Simulation summary

We ran r²SCAN on substitutional P on the S site at a perfect screw dislocation in ZnS (space group F-43m, cubic) (Burgers vector 1/2⟨110⟩, line along ⟨110⟩, core structure: shuffle set, in the middle of a six-membered ring, one defect per 15.2 Å of line) and found that its d_NN(P), bulk, q = -1 is 2.26 Å and its Löwdin partial charge of P in the bulk for the -1 charge state is -1.49 e. When substitutional P (Ta site) at the mixed-character 1/2⟨111⟩ dislocation with 71° between line and Burgers vector in Ta (space group Im-3m, cubic) (b = 1/2⟨111⟩, ξ ∥ ⟨111⟩, (110) glide plane, defect repeated periodically every 8.5 Å along the line) is calculated with GGA-PBEsol, the P nearest-neighbour distance in bulk is 2.74 Å and the Löwdin charge of P in the bulk is -0.18 e. We ran r²SCAN on P on Ga's site at the Ga core of the 90° Shockley partial in GaAs (space group F-43m) (Burgers vector 1/6⟨112⟩, line along ⟨110⟩, glide plane (111), core structure: glide set, with the double-period reconstruction, one defect per 16.0 Å of line) and found that its d_NN(P) at the dislocation core, q = +2 is 2.36 Å, its Löwdin charge on P at the dislocation core in charge state +2 is 0.20 e, its distance of the lowest-energy site from the dislocation core centre, charge state +2 is 1.0 Å and its excess Voronoi volume of its most stable site in the clean dislocation core, for charge state +2 is -0.3 %.